- Ni$_{3}$Ti$_{3}$BSi$_{2}$ in P$\bar{6}$2m, hexagonal: PBEsol volumetric mass density 5.956 g cm⁻³, average nearest-neighbor distance 2.370 Å, unit-cell edge length a 6.834 Å, c 2.665 Å, mean nearest-neighbour (NN) distance of titanium for a coordination number of 2 2.214 Å, mean nearest-neighbour (NN) distance of nickel for a coordination number of 2 2.495 Å
- ZrSi2GeO8 in P2/m: PBEsol volumetric mass density 5.107 g cm⁻³, average nearest-neighbor distance 1.832 Å, unit-cell edge length a 4.420 Å, unit-cell edge length b 2.870 Å, c 8.921 Å, lattice parameter β (conventional cell) 90.76 deg
- InB$_{2}$N$_{3}$ in Cm, monoclinic: PBE volumetric mass density 4.466 g cm⁻³, average nearest-neighbor distance 1.641 Å, unit-cell edge length a 13.06 Å, unit-cell edge length b 2.692 Å, c 9.369 Å, lattice parameter β (conventional cell) 126.3 deg
- ordered PdGe$_{0.25}$Si$_{0.75}$ in Pm, monoclinic: PBE volumetric mass density 7.836 g cm⁻³, average nearest-neighbor distance 2.466 Å, unit-cell edge length a 5.667 Å, unit-cell edge length b 3.506 Å, c 6.214 Å, lattice parameter β (conventional cell) 90.03 deg
- ordered Al$_{0.75}$Ga$_{0.25}$Te$_{0.25}$Se$_{0.25}$S$_{0.5}$ in P1, triclinic: PBEsol volumetric mass density 3.392 g cm⁻³, average nearest-neighbor distance 2.366 Å, unit-cell edge length a 6.925 Å, unit-cell edge length b 6.926 Å, c 10.12 Å, mean nearest-neighbour (NN) distance of aluminum for a coordination number of 4 2.447 Å
- Co4AlFe3 in Im-3m: PBE volumetric mass density 7.715 g cm⁻³, average nearest-neighbor distance 2.468 Å, unit-cell edge length a 5.700 Å, mean nearest-neighbour (NN) distance of iron for a coordination number of 8 2.468 Å, mean nearest-neighbour (NN) distance of aluminum for a coordination number of 8 2.468 Å
- ordered Si$_{0.5}$Sn$_{0.25}$Ge$_{0.25}$ in P$\bar{4}$m2, tetragonal: PBE volumetric mass density 4.130 g cm⁻³, average nearest-neighbor distance 2.499 Å, mean nearest-neighbour (NN) distance of germanium for a coordination number of 4 2.467 Å, mean nearest-neighbour (NN) distance of tin for a coordination number of 4 2.592 Å
- H4Pb2CuO4BrCl in P4mm: PBEsol volumetric mass density 5.656 g cm⁻³, average nearest-neighbor distance 1.515 Å, unit-cell edge length a 5.853 Å, c 5.666 Å, mean nearest-neighbour distance of Cl 2.274 Å, mean nearest-neighbour distance of Br 2.618 Å